Computed values

We ran r2SCAN+rVV10 on tetragonal (P42/nmc) Hf0.5Zr0.5O2 co-doped with 6.25 at.% Y and 3.12 at.% W (cation basis) (stress-free, Zr15Hf14Y2WO64 SQS supercell, one configuration) and found that its mean Born dynamical charge of Y is 4.01 e, its mean Born dynamical charge of Hf is 5.33 e, its mean Born dynamical charge of Zr is 5.40 e, its mean Born dynamical charge of W is 6.29 e and its mean Born dynamical charge of O is -2.65 e.
When P42/nmc-phase HfO2 whose cation sites are 3.12% Y and whose anion sites are 1.56% F (stress-free, Hf31YO63F SQS supercell, one configuration) is calculated with r2SCAN+rVV10, the mean Born dynamical charge of Y is 3.99 e, the mean Born dynamical charge of Hf is 5.26 e, the mean Born dynamical charge of O is -2.62 e and the mean Born dynamical charge of F is -1.61 e.